Simulation summary

crystal  space group  system  theory  remark  result  lab value
Hf2Zr3S10  C2/m  sheet, 2 layers  r2SCAN+D3(BJ)  -  average nearest-neighbor distance ⟨dNN⟩ 2.551 angstrom; distance between the outermost atomic planes 8.774 angstrom; average interlayer spacing 5.875 angstrom  -
L10 FeNi  -  -  vdW-DF2  doubtful: it includes the strain energy of another functional's geometry  formation energy from the elements -0.04 eV/atom  -
SnMg₂SiN₄  I-4  neutral antisite Mg on the Si sublattice, 40-atom cell  DFT-PBEsol  -  M_tot per cell 1.999 μ_B; maximum spin magnetic moment on a single atom 0.218 μ_B  -
Ga₂Tl₂STe₃  Cmcm  -  DFT-PBE  -  atomic volume 30.8 Å³ per atom  -
rhombohedral TiBaO₃  R3m  -  DFT-HSE06  -  calculated band-gap energy 3.73 eV  TiBaO3 (perovskite, P4mm): band gap = 3.3 eV (approximate)
ordered Ga₀.₅Al₀.₅As  -  slab cut parallel to the (11-20) plane, about 8 Å thick ({110} on the underlying cubic axes), with P for the outermost As  DFT (LDA)  -  calculated Eg^dir 1.385 eV  -
Y2TaNbO8  C2  -  DFT-PBEsol  -  calculated widest band gap in the vicinity of the Fermi level 3.682 eV; calculated energy of the lowest unoccupied state relative to the highest occupied state 3.682 eV  -
CdInSrSb₂  P3m1  -  LAK  doubtful: it includes the strain energy of another functional's geometry  formation energy from the elements -0.50 eV/atom  -
FeCoNi4B6  Cm  -  DFT-PBE  -  calculated band-gap energy 0.00 eV  -
lautite (CuAsS)  Pnma  (100) surface, 22.5 Å film  DFT (LDA)  -  average DOS within approximately ±0.2 eV of the Fermi level 0.042 states/eV per atom  -
AlN  P-6m2  atomically thin sheet, 1 layer  DFT (LDA)  -  calculated band-gap energy 2.92 eV  bulk AlN (wurtzite, P63mc): band gap = 6.1 eV (0 K)
SnRbCsF₆  P3m1  (11-20) face, 6.2 Å film  DFT-PBEsol  -  surface energy 0.25 J m-2  -